Simulation summary

## Li4Mo5F19 (C2/c)
r2SCAN+U results
calculated direct band gap: 4.21 eV

## Ca1 I3 Tl1 (Cmcm, No. 63)
hybrid DFT (HSE06) results
calculated direct band gap: 4.23 eV

## Co3O(SeO4)(OH)4 (P1)
r2SCAN+U results
calculated direct band gap: 1.93 eV

## Al1 Li1 N4 Si2 (Pc, No. 7)
hybrid DFT (HSE06) results
calculated direct band gap: 6.30 eV

## Ca1 Cl1 I1 (P2_1/c, No. 14)
hybrid DFT (HSE06) results
calculated direct band gap: 5.48 eV

## Cd1 H2 O2 (P31m, No. 157)
hybrid DFT (HSE06) results
calculated direct band gap: 3.46 eV

## Sr2Co2O5 (Cmmm)
r2SCAN+U results
calculated direct band gap: 1.55 eV

## Al1 C1 Na1 O4 (P-6, No. 174)
hybrid DFT (HSE06) results
calculated direct band gap: 6.68 eV
ρ_calc: 2.88 g cm⁻³
energy relative to competing phases: 115 meV atom⁻¹

## B1 Be1 Li1 O3 (P-6, No. 174)
hybrid DFT (HSE06) results
calculated direct band gap: 6.51 eV

## Bi6 O7 Se2 (C2, No. 5)
hybrid DFT (HSE06) results
calculated direct band gap: 2.19 eV

## Cr1 F3 Li1 (Cmmm, No. 65)
DFT (r2SCAN) results
calculated direct band gap: 0.46 eV

## ordered Hg0.8Cd0.2O (C2, No. 5)
hybrid DFT (HSE06) results
calculated direct band gap: 2.27 eV

## Hg2 P2 S2 W1 (P3m1, No. 156)
hybrid DFT (HSE06) results
calculated direct band gap: 0.61 eV

## Bi1 Na1 Ra1 (P-62m, No. 189)
hybrid DFT (HSE06) results
calculated direct band gap: 0.48 eV

## ordered GeTe0.25Se0.75 (R-3m, No. 166)
hybrid DFT (HSE06) results
calculated direct band gap: 0.25 eV

## Li1 O3 Sb1 (R-3, No. 148)
hybrid DFT (HSE06) results
calculated direct band gap: 4.76 eV

## RaI2 (Pnma)
hybrid DFT (HSE06) results
calculated direct band gap: 4.40 eV

## LiFeO2 (C2/c)
r2SCAN+U results
calculated direct band gap: 2.43 eV

## As2 Cd2 Sr1 (P-3m1, No. 164)
hybrid DFT (HSE06) results
calculated direct band gap: 0.87 eV

## Ag1 F4 Li1 (I4/mcm, No. 140)
DFT (r2SCAN) results
calculated direct band gap: 1.60 eV

## Bi2 O4 Sr1 (C2/m, No. 12)
hybrid DFT (HSE06) results
calculated direct band gap: 3.84 eV

## Ag1 Ba1 F1 Se1 (P4/nmm, No. 129)
hybrid DFT (HSE06) results
calculated direct band gap: 2.24 eV
ρ_calc: 6.29 g cm⁻³
energy relative to competing phases: -39 meV atom⁻¹

## Na2CuBe3P3 (R3m)
DFT (PBEsol) results
calculated direct band gap: 1.49 eV

## F6 Hg1 Mg1 Rb2 (Fm-3m, No. 225)
PBE0 results
calculated direct band gap: 5.87 eV
ρ_calc: 5.31 g cm⁻³
energy relative to competing phases: -3 meV atom⁻¹

## H1 Lu1 O1 (Pnma, No. 62)
hybrid DFT (HSE06) results
calculated direct band gap: 5.40 eV

## Br2 Pb4 S3 (Cmcm, No. 63)
hybrid DFT (HSE06) results
calculated direct band gap: 1.94 eV

## Li1 Mn1 O2 (C2/c, No. 15)
hybrid DFT (HSE06) results
calculated direct band gap: 3.08 eV

## Cl4 Eu2 H1 (R-3m, No. 166)
DFT (r2SCAN) results
calculated direct band gap: 1.39 eV

## C4 Mg1 N4 Na4 (I4mm, No. 107)
hybrid DFT (HSE06) results
calculated direct band gap: 6.07 eV

## Cs1 La1 O4 Ti1 (P2_1/m, No. 11)
hybrid DFT (HSE06) results
calculated direct band gap: 5.53 eV
ρ_calc: 4.13 g cm⁻³
energy relative to competing phases: 60 meV atom⁻¹

## CsLuOF2 (P4/mmm)
DFT (PBE) results
calculated direct band gap: 3.39 eV

## Be1 Fe1 Si1 (I4mm, No. 107)
DFT (r2SCAN) results
calculated direct band gap: 1.10 eV